r2SCAN+rVV10 predicts that an unsupported 6-cation-layer ZrO₂ (001) slab cleaved from the antipolar Pbca phase (indexed on a 10.1 × 5.3 × 5.1 Å cell, bare, doped with 2 La for Zr and 1 O vacancy per 53 Å² cell, dopants in the outermost cation layer) (remark: not checked against measurements) has a mean change on doping in the bond vectors of cation layer 1 (counted from the face near the dopants) of 0.79 Å, a mean change on doping in the bond vectors of cation layer 2 (counted from the face near the dopants) of 0.29 Å, a mean change on doping in the bond vectors of cation layer 3 (counted from the face near the dopants) of 0.08 Å, a mean change on doping in the bond vectors of cation layer 4 (counted from the face near the dopants) of 0.04 Å, a mean change on doping in the bond vectors of cation layer 5 (counted from the face near the dopants) of 0.02 Å and a mean change on doping in the bond vectors of cation layer 6 (counted from the face near the dopants) of 0.01 Å.
r2SCAN+rVV10 gives an unsupported ultrathin film of rutile-phase TiO₂ (P42/mnm) consisting of 6 cation planes parallel to (110) (2×1 cell, bare, doped with 1 Mg for Ti and 1 O vacancy per 38 Å² cell, dopants in the middle layers) (remark: not checked against measurements) a mean change on doping in the bond vectors of cation layer 1 (counted from the surface, mean of both faces) of 0.02 Å, a mean change on doping in the bond vectors of cation layer 2 (counted from the surface, mean of both faces) of 0.04 Å and a mean change on doping in the bond vectors of cation layer 3 (counted from the surface, mean of both faces) of 0.29 Å.